Calculated properties

crystal & space group & functional & reflectance at 589 nm [%] & RI at 589 nm & k at 589 nm & RI at 193 nm & k at 193 nm \\
\hline
NbIrCuAl & P42/mmc, no. 131 & OFR2 & 49.05 & 3.292 & 2.724 & 1.682 & 2.586 \\